DFT results

Q: What does rev-vdW-DF2//r²SCAN+rVV10 give for the reaction SiH4(g) + Cl* → H* + SiH3Cl(g) (exchange with a surface group; the two bonds swap partners) at a surface Si atom on Cl-covered Si(001)-2×1, strained by −1.5% in its plane (A = 2.29 nm² per surface cell) (remark: not checked against measurements; includes a rearrangement after desorption)?
A: The desorption energy of the gaseous product is -0.21 eV.

Task: estimate the RPBE//r²SCAN+rVV10 result for the etch step *RhCl + *Cl → RhCl2(g) (the Rh is an adatom, and takes Cl from the terrace) on Rh(111) with a terrace Cl coverage of 6.0 nm⁻² (surface area of 0.99 nm² per cell) (remark: not checked against measurements; its electronic state is in doubt; other bonds change too; r2SCAN+rVV10's magnetism here may be an artefact; the open-shell product is less sure).
Answer: desorption energy of the gaseous product 1.56 eV and desorption energy of the gaseous product (from its lowest adsorbed form found) 2.16 eV

Q: What does RPBE//r²SCAN+rVV10 give for the reaction GeH3* + H* → GeH2* + H2(g) (elimination from an adsorbed fragment; the group's H leaves with the other site's H) at neighbouring atoms of two dimers in one row (Ge-GeH3 and Ge-H) on 2×1-reconstructed Ge(001), otherwise H-terminated (A = 2.56 nm² per surface cell) (remark: not checked against measurements; includes a rearrangement after desorption)?
A: The desorption energy of the gaseous product is -1.26 eV.

Task: estimate the HSE06-D3(BJ)//r²SCAN+rVV10 result for the etch step *NH2 + *NH → *N + NH3(g) (NH3 forming from NH2 and a neighbouring NH; once the site has reacted with 3 HCl) on bare GaN(10-10) (0.99 nm² cell) (remark: not checked against measurements; a better way to the gas may need less).
Answer: desorption energy of the gaseous product 1.53 eV

Task: estimate the RPBE//r²SCAN+rVV10 result for the reaction O-H* + Ti(OiPr)4 → O-Ti(OiPr)3* + iPrOH (first ligand exchange) on hydroxylated monoclinic HfO2(-111), with 2.3 terminal OH and 2.3 bridging OH per nm² (1.31 nm² cell) (remark: not checked against measurements; includes a rearrangement after desorption).
Answer: desorption energy of the gaseous product -1.58 eV

Task: estimate the rev-vdW-DF2//r²SCAN+rVV10 result for the etch step *ReCl4 + *Cl → ReCl5(g) (the Re is an adatom, and takes Cl from the terrace) on Re(0001) with 5.7 Cl per nm² on its terrace (1.05 nm² cell) (remark: not checked against measurements; a structure isn't fully relaxed; the open-shell product is less sure).
Answer: desorption energy of the gaseous product 4.01 eV and desorption energy of the gaseous product (from its lowest adsorbed form found) 4.31 eV

Task: estimate the RPBE//r²SCAN+rVV10 result for the etch step (*Ge)2(*SiH)GeH + Cl(g) → (*Ge)2(*SiH)Ge• + HCl(g) (Cl• taking H) on Si0.5Ge0.5(100)-2×1 with one H saturating the dangling bond of each dimer atom (simulation cell of 1.22 nm²) (remark: not checked against measurements; one random arrangement of the alloy).
Answer: desorption energy of the gaseous product -0.08 eV

Task: estimate the ωB97M-V//r²SCAN+rVV10 with a CCSD(T) cluster correction result for the reaction O-H* + SiMe2(NMe2)2 → O-SiMe2(NMe2)* + HNMe2 (first ligand exchange) on silanol-terminated SiO2(101) in the α-cristobalite structure, α_OH = 4.9 OH/nm² (single silanols only) (A = 1.63 nm² per surface cell) (remark: not checked against measurements; includes a rearrangement after desorption; the by-product is still bonded).
Answer: desorption energy of the gaseous product -0.50 eV

Task: estimate the ωB97M-V//r²SCAN+rVV10 result for the etch step *OH + *OH → *O + H2O(g) (H2O forming from OH and a neighbouring OH; once the site has reacted with 2 HF) on bare tetragonal SrTiO3(001), SrO-ended (1.21 nm² cell) (remark: not checked against measurements; a better way to the gas may need less).
Answer: desorption energy of the gaseous product 1.08 eV

Q: What does ωB97M-V//r²SCAN+rVV10 give for the ligand transfer F* + Hhfac → hfac* + HF, which hands hfac to a top La atom (originally bonded to 9 F) on LaF3(0001) (surface area of 1.33 nm² per cell) (remark: not checked against measurements; includes a rearrangement after desorption)?
A: The desorption energy of the gaseous product is 0.00 eV.

Q: What does RPBE//r²SCAN+rVV10 give for the etch step *Zr + *OH + HF(g) → *Zr-F + H2O(g) (HF turning OH into H2O; once the site has reacted with 1 HF) on pristine monoclinic ZrO2(001) (surface area of 1.07 nm² per cell) (remark: not checked against measurements; a better way to the gas may need less; the surface is metastable, as it has a lower form)?
A: The desorption energy of the gaseous product is 0.98 eV.

Task: estimate the rev-vdW-DF2//r²SCAN+rVV10 result for the etch step *AlF + *N + HF(g) + H2O(g) → *AlF-F + *N-H + H2O(g) (HF splitting its H-F bond over AlF and N, with H2O as the proton's relay) on AlN(0001), with three F for every four top Al atoms (site with four N–Al bonds (1.91, 1.93, 1.94, 1.95 Å) on one N in the starting structure, 1.00 nm² per cell) (remark: not checked against measurements; a better way to the gas may need less; other bonds change too; the polar slab has an unscreened field; the product isn't quite the equation's).
Answer: desorption energy of the gaseous product 2.46 eV

Q: What does HSE06-D3(BJ)//r²SCAN+rVV10 give for the reaction Mg(C5H5)2(g) + H* → MgC5H5* + C5H6(g) (exchange with a surface group; the molecule's C atom bonds to the surface group's H atom, and the rest of the molecule stays on the surface) at a surface N atom on H-precovered Al0.25Ga0.75N(000-1) (3/4 ML H, 1.04 nm² supercell) (remark: not checked against measurements; includes a rearrangement after desorption; one random arrangement of the alloy)?
A: The desorption energy of the gaseous product is -0.33 eV.

Task: estimate the r²SCAN+rVV10 result for the etch step *WCl3 + *Cl → WCl4(g) (the W is an adatom, and takes Cl from the terrace) on W(110) with a terrace Cl coverage of 5.3 nm⁻² (surface area of 1.13 nm² per cell) (remark: not checked against measurements; a structure isn't fully relaxed; the open-shell product is less sure).
Answer: desorption energy of the gaseous product (from its lowest adsorbed form found) 5.22 eV

Q: What does HSE06-D3(BJ)//r²SCAN+rVV10 give for the etch step *Ta + *OH + HF(g) → *Ta-F + H2O(g) (HF turning OH into H2O) on amorphous Ta2O5 surface bearing 4.7 OH per square nanometer (at a site with one Ta that starts bonded to O at 1.88, O at 1.93, O at 1.98, O at 2.01, O at 2.02 and O at 2.14 Å, 1.27 nm² cell) (remark: not checked against measurements; a better way to the gas may need less; one patch of a glass that a learned potential made; the surface is metastable, as it has a lower form)?
A: The desorption energy of the gaseous product is 1.18 eV.

Task: estimate the r²SCAN+rVV10 result for the etch step *MoOCl2 + *Cl → MoOCl3(g) (the Mo is an adatom, and takes Cl from the terrace) on Mo(110) with 3.6 Cl per nm² on its terrace (1.12 nm² cell) (remark: not checked against measurements; the open-shell product is less sure; the product is barely a minimum).
Answer: desorption energy of the gaseous product 5.42 eV

Task: estimate the RPBE//r²SCAN+rVV10 result for the etch step *RuCl3 + *Cl → RuCl4(g) (the Ru is an adatom, and takes Cl from the terrace) on Ru(0001) with a terrace Cl coverage of 1.0 nm⁻² (surface area of 1.01 nm² per cell) (remark: not checked against measurements; a structure isn't fully relaxed; the open-shell product is less sure).
Answer: desorption energy of the gaseous product (from its lowest adsorbed form found) 3.98 eV

Task: estimate the RPBE//r²SCAN+rVV10 result for the etch step *NbO + *F → NbOF(g) (the Nb is an adatom, and takes F from the terrace) on Nb(110) with a terrace F coverage of 3.3 nm⁻² (surface area of 1.23 nm² per cell) (remark: not checked against measurements; the open-shell product is less sure).
Answer: desorption energy of the gaseous product 3.54 eV and desorption energy of the gaseous product (from its lowest adsorbed form found) 3.94 eV

Q: What does rev-vdW-DF2//r²SCAN+rVV10 give for the reaction N-H* + Ta(NtBu)(NEt2)3 → N-Ta(NtBu)(NEt2)2* + HNEt2 (first ligand exchange) on β-Si3N4(0001) bearing 6.0 NH2 groups and 6.0 NH groups per nm² (A = 1.50 nm² per surface cell) (remark: not checked against measurements; includes a rearrangement after desorption)?
A: The desorption energy of the gaseous product is -0.60 eV.

Q: What does RPBE//r²SCAN+rVV10 give for the etch step *Ge + *OH + HF(g) → *Ge-F + H2O(g) (HF turning OH into H2O; once the site has reacted with 1 HF) on pristine rutile GeO2(110) (surface area of 1.07 nm² per cell) (remark: not checked against measurements; a better way to the gas may need less; sensitive to the slab's thickness)?
A: The desorption energy of the gaseous product is 1.16 eV.

Task: estimate the RPBE//r²SCAN+rVV10 result for the etch step *OH + *OH → *O + H2O(g) (H2O forming from OH and a neighbouring OH; once the site has reacted with 2 HCl) on clean NiO(100) surface (surface area of 1.38 nm² per cell) (remark: not checked against measurements; no Hubbard U).
Answer: desorption energy of the gaseous product -0.37 eV

Task: estimate the r²SCAN+rVV10 result for the etch step *TaCl3 + *Cl → TaCl4(g) (the Ta is an adatom, and takes Cl from the terrace) on Ta(110) with a terrace Cl coverage of 3.3 nm⁻² (surface area of 1.23 nm² per cell) (remark: not checked against measurements; its electronic state is in doubt; the open-shell product is less sure).
Answer: desorption energy of the gaseous product 4.52 eV

Q: What does HSE06-D3(BJ)//r²SCAN+rVV10 give for the ligand transfer F* + Si(CH3)3(NMe2) → NMe2* + SiF(CH3)3, which hands NMe2 to a top In atom (originally bonded to 3 O and 3 F) on fluorinated bixbyite In2O3(111) with 3.4 F/nm² (surface area of 1.78 nm² per cell) (remark: not checked against measurements; includes a rearrangement after desorption; the product has a lower form)?
A: The desorption energy of the gaseous product is -0.07 eV.

Task: estimate the RPBE//r²SCAN+rVV10 result for the etch step *OH + *OH → *O + H2O(g) (H2O forming from OH and a neighbouring OH; once the site has reacted with 2 HBr) on bare (0001)-oriented α-Al2O3 surface (simulation cell of 1.37 nm²) (remark: not checked against measurements; the product is barely a minimum).
Answer: desorption energy of the gaseous product 0.51 eV

Q: What does ωB97M-V//r²SCAN+rVV10 give for the reaction O-H* + Hf(NMe2)4 → O-Hf(NMe2)3* + HNMe2 (first ligand exchange) on 4H-SiC(0001), with one OH on each top Si atom (A = 0.98 nm² per surface cell) (remark: not checked against measurements; includes a rearrangement after desorption; on the hexagonally stacked one of this polytype's two terraces; other bonds change too)?
A: The desorption energy of the gaseous product is -0.45 eV.

Task: estimate the r²SCAN+rVV10 result for the etch step *AlF + *F → AlF2(g) (the Al is an adatom, and takes F from the terrace) on Al(111) with a terrace F coverage of 0.9 nm⁻² (surface area of 1.10 nm² per cell) (remark: not checked against measurements; the open-shell product is less sure).
Answer: desorption energy of the gaseous product 2.28 eV

Task: estimate the RPBE//r²SCAN+rVV10 result for the ligand transfer F* + HCl → Cl* + HF, which hands Cl to a top Zn atom (originally bonded to 4 F and 1 O) on fluorinated wurtzite ZnO(10-10), with 11.9 F per nm² (1.34 nm² cell) (remark: not checked against measurements; includes a rearrangement after desorption; the surface is metastable, as it has a lower form).
Answer: desorption energy of the gaseous product -0.59 eV